Simulation summary

Al2O4V (P4_122) | DFT (r2SCAN) | formation energy per atom -2.99 eV/atom
AlBaCuS7Si2 (P3_1) | DFT (r2SCAN) | ε_misfit for the best simple lattice match to GaAs(111) without symmetry breaking 2.2 %
Fm-3m KCl(100) on Fm-3m CaTe(100), fit 2 | r²SCAN+rVV10 | work of separation (WoS) 0.215 J/m^2 | shortest distance across the interface 3.05 Å | interface dipole -0.676 eV
orthorhombic TiSi(110)/orthorhombic Zn2SnO4(100) [spinel (110)] | r²SCAN+rVV10 with HSE06 band edges (remark: this method failed a lab check: a barrier's change between two metals on one substrate) | n-type barrier height 0.0509 eV | p-type barrier height 2.76 eV
Ca4O12PbTi3 (P2_1/c) | DFT-PBEsol | volume per atom 11.7 Å³/atom
cubic PdCu3(110) on cubic CuI(110) | r²SCAN+rVV10 | shortest distance across the interface 2.38 Å | interface dipole -0.422 eV
two-layer GaGeSe slab | r²SCAN+rVV10 (remark: this method failed a lab check: work of separation) | reversible work of separation per unit interface area 0.252 J/m^2
cubic NaCl(100) on cubic MgSe(100), lattice match 2 | r²SCAN+rVV10 | work of separation (WoS) 0.235 J/m^2 | shortest distance across the interface 2.69 Å | interface dipole -0.283 eV
TiAl/BP(001) contact | DFT (r2SCAN) | energy per unit interface area 0.881 J/m^2
CoSi/InGaAs2(110) contact | DFT (r2SCAN) | energy per unit interface area 1.67 J/m^2
cubic KBr(100)/cubic Si(111) stack | r²SCAN+rVV10 with HSE06 band edges | valence band offset Ev(film) − Ev(substrate) -3.02 eV | conduction band offset Ec(film) − Ec(substrate) 1.38 eV
As2MgMn2O2Sr2 (I4/mmm) | DFT (r2SCAN) | formation energy per atom -1.85 eV/atom